Rb2Ba2Mg7Ga4F24 (#227) was studied in PBEsol, quasi-harmonic to first order, where its average linear thermal expansion coefficient at 300 K (PBEsol) equals 22.6 ×10⁻⁶ K⁻¹, its average Grüneisen parameter at 300 K (PBEsol) equals 1.51 and its thermal pressure coefficient αK_T at 300 K (PBEsol) equals 4.01 MPa/K.